First-principles data

At the DFT (r2SCAN) level, YNi2Ge2 [I4/mmm, tetragonal] shows a width of the hyperbolic range of photon energy of 0.00 eV, a chroma C* of 1, a lightness L* of 69, a redness a* of 0.00, a yellowness b* of -1 and a least plasma energy over polarisations of 4.50 eV.

At the DFT (r2SCAN) level, MgAuAl [Pnma, orthorhombic] shows a width of the hyperbolic range of photon energy of 0.00 eV, a chroma C* of 4, a lightness L* of 83, a redness a* of 4, a yellowness b* of 2 and a least plasma energy over polarisations of 5.39 eV.